| Crystal | Symmetry | System | Theory | Remark | Energy of formation [eV] |
|---|---|---|---|---|---|
| WNbS4 | P-6m2 | neutral antisite tungsten on the niobium sublattice, 24-atom cell, from the pure elements | PET-OMat-S (machine-learned potential) | doubtful: it includes the strain energy of another functional's geometry | 0.32 |
| AlGa4InN6 | P3m1 | neutral antisite aluminum on the gallium sublattice (site 1 of 4), 36-atom cell, from the pure elements | PBE | doubtful: it includes the strain energy of another functional's geometry | -1.96 |
| GeSi2O6 | C2 | neutral Li interstitial, 36-atom cell, from the pure elements | PBE | doubtful: it includes the strain energy of another functional's geometry | 0.06 |
| rhombohedral perovskite cesium triiodogermanate | - | neutral germanium-site vacancy, 45-atom cell, from the pure elements | PET-OMat-S (machine-learned potential) | - | 1.02 |
| rock salt lead monoselenide | - | neutral selenium-site vacancy, 32-atom cell, Se-rich | LDA | doubtful: it includes the strain energy of another functional's geometry | 2.51 |
| Cu3Pt | Pm-3m | neutral Pt vacancy, 32-atom cell, Cu-rich | SevenNet-0 (machine-learned potential) | - | 0.87 |
| NbSiC2 | P3m1 | neutral antisite carbon on the silicon sublattice, 36-atom cell, from the pure elements | MACE-MPA-0 (machine-learned potential) | - | 4.15 |
| schafarzikite-type NiSb2O4 | - | neutral copper at an interstitial site, 28-atom cell, from the pure elements | PBE | not the ground state | 2.02 |
| Bi4P2Te5Se | P3m1 | neutral Bi vacancy (site 2 of 4), 36-atom cell, from the pure elements | PBEsol | - | 1.38 |
| TlCu2Te2 | I4/mmm | neutral antisite thallium on the copper sublattice, 25-atom cell, from the pure elements | r2SCAN | - | 1.06 |
| ordered MoS0.5Te1.5 | P3m1 | neutral antisite sulfur on the molybdenum sublattice (next to 6 Te), 24-atom cell, from the pure elements | LDA | doubtful: it includes the strain energy of another functional's geometry | 2.16 |
| NbWMo | P3m1 | neutral Mo-on-Nb antisite, 27-atom cell, from the pure elements | MACE-MPA-0 (machine-learned potential) | - | -0.05 |
| tungsten hemiboride | I4/mcm | neutral hydrogen at an interstitial site, 24-atom cell, W-rich | PBE | doubtful: it includes the strain energy of another functional's geometry | 0.92 |
| In3La | Pm-3m | neutral indium-site vacancy, 32-atom cell, La-rich | PBE | - | 0.78 |
| zinc blende aluminium arsenide | - | neutral aluminum-site vacancy, 54-atom cell, As-rich | PBE+D3 | doubtful: it includes the strain energy of another functional's geometry | 3.02 |
| Ti3TaAl8 | Cm | neutral H interstitial, 24-atom cell, from the pure elements | PBEsol | - | 0.10 |